DFT results

* isolated Zn atom dissolved in low-density a-SiO2, q = +1, EF = Eg/2 above the VBM, average of the lowest-energy sites of all cells: r2SCAN meta-GGA (remark: not checked against measurements; the glass is a bond-switching model) solution energy (against bulk Zn) 2.32 eV, solution energy (against a free Zn atom) 0.84 eV
* otherwise H-covered Si(110), reaction GeH3* → GeH* + H2(g) (elimination from an adsorbed fragment; the group's H leaves with one of its own H atoms) at two bonded surface atoms (Ge-GeH3 and Ge-H), 1.25 nm² cell: ωB97M-V//r²SCAN+rVV10 with a CCSD(T) cluster correction (remark: not checked against measurements; a higher saddle may lie on the way; the saddle covers only part of the step; the surface rearranged as it relaxed) activation barrier 1.93 eV, reverse barrier (from the adsorbed products) 0.46 eV
* V_O near the a-HfO2/a-SiO2 interface, model 2, 1.0 Å into the amorphous HfO2 from interface 1, total charge +1, reaction: H in the O vacancy → the vacancy + H on a nearby anion: r²SCAN + harmonic transition-state theory (remark: one path at one site in one model; only H's modes are counted; no tunnelling; not checked against measurements) kinetic isotope effect on the forward rate, hydrogen over deuterium (at 125 °C) 1.6, kinetic isotope effect on the forward rate, hydrogen over deuterium (at 400 °C) 1.5
* anatase titanium dioxide, point defect Co_{Ti}, most favourable atomic arrangement for each defect charge: r2SCAN meta-GGA (remark: the supercell may bias an open shell's anisotropy; not checked against measurements) lowest principal value of the elastic dipole (positive if it expands the crystal) (charge -1, Fermi level at the valence band top) -0.8 eV, middle principal value of the elastic dipole (positive if it expands the crystal) (charge -1, Fermi level at the valence band top) 0.9 eV, highest principal value of the elastic dipole (positive if it expands the crystal) (charge -1, Fermi level at the valence band top) 3.4 eV
* monoclinic hafnium oxide, technetium atom occupying a hafnium lattice site, N↑ − N↓ equivalent to 1 μB at q = -2 and 0 μB at q = -3: HISS (remark: one charge is never the lowest (negative U); a lower electronic state was found; the carrier changes its orbital on the way; one vibration describes it poorly; such barriers missed their lab check, and real ones can be far lower) classical capture barrier from the configuration-coordinate curves (electron capture at charge -2) 0.42 eV, Marcus capture barrier (electron capture at charge -2) 0.30 eV
* rock-salt magnesium oxide, (Va_{O}–Va_{Mg}) defect complex, charge -2, atom: O with 5 Mg at 1.98 to 2.05 Å, 2.2 Å from the defect: PBEsol ΔSCF on r²SCAN geometries (remark: such values missed their lab check) core-level O 1s binding-energy shift (relative to the perfect crystal) -1.40 eV
* InGaZnO4 in the amorphous state, O atom (bonded to 1 In and 3 Zn; 2.73 Å from the defect) at interstitial H (charge +1; as a hydroxyl; nearest metals Zn at 2.4 Å, Zn at 2.5 Å, Zn at 2.6 Å, In at 2.7 Å and Zn at 2.9 Å): r2SCAN meta-GGA (remark: such values missed their lab check; a learned potential made the glass; includes a lasting rearrangement of the glass) quadrupole coupling C_Q of ¹⁷O -2.49 MHz, field-gradient asymmetry η 0.80
* hydroxyl-terminated wurtzite ZnO(0001) with bridging OH at a surface density of 5.6 nm⁻², Zn atom (in HOZn; bonded to O, and to 2 O of the surface) of the adsorbed product of the step O-ZnEt* + H2O → O-Zn(OH)* + C2H6 (earlier: ZnEt2 binds at O-H and loses Et as C2H6), coverage 0.92 × 10¹⁴ cm⁻²: HSE06 ΔSCF on r²SCAN+rVV10 geometries (remark: not checked against measurements; the slab has an unscreened polarization field; the product may have lower forms) core-level Zn 2p3/2 binding-energy shift (relative to Zn bonded to 2 C in gaseous ZnEt2) -3.23 eV
* GaN(0001), with OH on three in four of the top Ga atoms and H2O on the rest, reaction O-H* + MoO2Cl2 → O-MoO2Cl* + HCl (first ligand exchange), surface supercell of 1.05 nm²: ωB97M-V//r²SCAN+rVV10 (remark: r2SCAN+rVV10 missed its lab check on barriers; a higher saddle may lie on the way; a lower path may exist; other bonds change too; the polar slab has an unscreened field) activation barrier (from the adsorbed state) 1.87 eV, transition-state energy (relative to the separated reactants) 0.64 eV, reverse barrier (from the adsorbed products) 1.18 eV, overall barrier (largest rise from any state to a later one, desorption included) 1.87 eV
* amorphous multicomponent oxide with In, Ga and Zn cations in a mole ratio of 2:2:1, O atom (bonded to 1 Ga and 2 Zn; 3.21 Å from the defect) at interstitial H (charge -1; as H on metal; nearest metals Zn at 1.8 Å, In at 1.8 Å, Ga at 2.5 Å, Ga at 3.1 Å and In at 3.2 Å): r2SCAN meta-GGA (remark: such values missed their lab check; a learned potential made the glass; usually not the lowest form at this charge) quadrupole coupling C_Q of ¹⁷O 3.08 MHz, field-gradient asymmetry η 0.62
* t-phase Hf0.5Zr0.5O2 (space group P42/nmc) with 6.25 cation% Sn, epitaxially strained to the (001) plane of the polar phase at 0% biaxial strain, in its own lowest-energy orientation, single Hf15Zr15Sn2O64 SQS: r²SCAN+rVV10 (remark: this method missed its lab check) mean static permittivity (at fixed strain) 63.7, static permittivity normal to the film (at fixed strain, with its fourfold axis in the film's plane) 87.7, lowest principal static permittivity (at fixed strain) 17.3, middle principal static permittivity (at fixed strain) 80.2, highest principal static permittivity (at fixed strain) 93.6
* molecular O2 trapped interstitially in an amorphous In/Ga/Zn oxide, In:Ga:Zn = 5:1:6, cavity-adjacent position occupied in the 0 charge state by spin-triplet O2, both O atoms uncoordinated by metal: HSE06 hybrid DFT (remark: a learned potential made the glass; not checked against measurements, and a related check on crystals missed; one site in one model; includes a lasting rearrangement of the glass) transition level below conduction band (0/-2) 0.59 eV, transition level below conduction band (-1/-2) 0.39 eV
* wurtzite aluminum nitride, point defect W_{i}, best-case growth conditions for incorporation, μ_W = 0 eV with the elemental standard state as zero: r²SCAN with HSE06 band edges (remark: a lower state may be missing; not checked against measurements) formation energy with Fermi level at valence band top (charge +1) 7.93 eV, formation energy with Fermi level at valence band top (charge 0) 11.84 eV
* amorphous In-Zn oxide (In:Zn = 1:5), H atom (of a hydroxyl; nearest O at 0.973 and 2.60 Å; its O has Zn at 2.07 Å (which has 4 O), Zn at 2.08 Å (4 O), In at 2.30 Å (5 O); H at 1.82 Å) at an O vacancy holding two H (charge +2; as one H on metal and a hydroxyl; the missing O was bonded to 3 In; nearest metals In at 2.1 Å, In at 2.2 Å, In at 2.9 Å, Zn at 3.5 Å and In at 3.6 Å): r2SCAN meta-GGA (remark: such values missed their lab check, which had only other elements; a learned potential made the glass) quadrupole coupling C_Q of ²H 0.279 MHz, field-gradient asymmetry η 0.02
* one Al atom on a free-standing trigonal-prismatic (1H) MoS2 monolayer missing two adjacent S atoms from its upper face: r²SCAN+rVV10 (remark: this method missed its lab check) binding energy (at its deepest site, against the free atom, positive if bound) 2.95 eV, energy relative to the free atom (at the transition state for passing through) -0.18 eV, energy relative to bulk Al (at its deepest site) 0.78 eV, energy relative to bulk Al (at the transition state for passing through) 3.56 eV, energy relative to an adatom on the pristine sheet (at its deepest site) -1.38 eV, energy relative to an adatom on the pristine sheet (at the transition state for passing through) 1.40 eV
* reaction MoH2Cp2* → MoH2(cyclo[CCHCHCHCH])(Cp)* + H* on Si-terminated tetragonal MoSi2(112) precovered with 15.7 Si per nm², A = 1.65 nm²: rev-vdW-DF2 (remark: this method missed its lab check on clean surfaces' barriers; the barrier may be far too high, as the path may not begin at the reactant's lowest pose; the surface itself rearranges; the layer rearranges into a lower form than its reference; the search may have missed a lower arrangement of the layer; the layer is metastable) energy of the transition state relative to the gas-phase reactant 0.36 eV
* EtCp/Ru(0001), A = 1.02 nm²: rev-vdW-DF2 work function (1.0 per nm²) 4.12 eV, mean Bader charge per adsorbate (1.0 per nm²) -0.31 e, work function (2.0 per nm²) 3.84 eV, mean Bader charge per adsorbate (2.0 per nm²) -0.46 e, work function (2.9 per nm²) 3.42 eV, mean Bader charge per adsorbate (2.9 per nm²) -0.51 e
* Ir(111)-(2×2) with 0.25 ML of O in fcc sites, Si atom (in C4H12NSi; bonded to N and 2 C, and to O of the surface) of reacted SiMe3(NMe2) (split into C4H12NSi (on Ir and O) and CH3 (on O)), coverage 0.98 × 10¹⁴ cm⁻²: PBEsol ΔSCF on r²SCAN+rVV10 geometries (remark: not checked against measurements; other products may be lower) core-level Si 2p3/2 binding-energy shift (relative to Si bonded to N and 3 C in gaseous SiMe3(NMe2), after adding the adsorbate-free surface's work function) 1.45 eV
* gaseous NiI⁺, triplet, cation of: nickel monoiodide: PBE0-D3(BJ)//ωB97X-D3(BJ) (remark: the singlet is spin-contaminated, so the true gap is probably about twice this; a ground state's spin is unsure) electronic energy of the singlet relative to the triplet 0.31 eV
* bond scission of adsorbed BHCl that gives BH* and Cl* on nickel (111): r²SCAN+rVV10//rev-vdW-DF2 (remark: not checked against measurements) reaction energy (each species adsorbed separately) -0.45 eV
* amorphous Si3N4 with 4.3 NH2 and 4.3 NH per nm², reaction N-H* + MoOF4 → N-MoF4(OH)*, 1.16 nm² cell: optB88-vdW//r²SCAN+rVV10 (remark: r2SCAN+rVV10 missed its lab check on barriers; a higher saddle may lie on the way; its edge-sharing tetrahedra may be unusually reactive; one patch of a glass that a learned potential made; the saddle may be that of another motion; the slab has a lower form) transition-state energy (relative to the separated reactants) -0.29 eV
* gaseous (ethyldimethylamine)trihydridoaluminium (AlH3(NEtMe2)), N atom (bonded to 3 C and Al), isolated-molecule calculation: PBEsol ΔSCF on r²SCAN+rVV10 geometries (remark: its lab check passed, but lacked some of these elements) core-level N 1s binding energy (from the vacuum level, calibrated to one measured line) 406.47 eV, core-level N 1s binding-energy shift (relative to N bonded to 3 H in gaseous NH3) 0.95 eV
* amorphous In-Ga-Zn oxide (In:Ga:Zn = 1:1:4), In atom (bonded to 5 O; 3.80 Å from the defect) at interstitial H (charge +1; as a hydroxyl; nearest metals Zn at 2.3 Å, Zn at 2.5 Å, Zn at 2.5 Å, In at 2.6 Å and Ga at 2.7 Å): LAK on r²SCAN geometries (remark: such values missed their lab check, which had only other elements; a learned potential made the glass) quadrupole coupling C_Q of ¹¹⁵In -266 MHz
* the gas-phase dissociative electron attachment e⁻ + SnF(OH)3 → SnF(OH)2 + OH⁻: B2GP-PLYP-D3(BJ)//ωB97X-D3(BJ) (remark: not checked against measurements) thermochemical threshold energy at 0 K 1.95 eV